Mg2Co3Ni3C2 [P-4m2] was studied in PBEsol (remark: doubtful: it includes the strain energy of another functional's geometry), where its ΔHf equals -0.12 eV per atom.